Calculated properties

r²SCAN+rVV10 gives the etch step (*CH2)SiF2(CH3) + HF(g) + NH3(g) → *CH3 + NH3(g) + SiF3(CH3)(g) (HF breaking the last Si-C back bond, with NH3 as the proton's relay) on single-silanol-terminated (101) surface of α-cristobalite SiO₂ with a hydroxyl density of 4.9 nm⁻² (1.63 nm² cell) a newly formed C–H bond distance in the product state of 1.09 Å.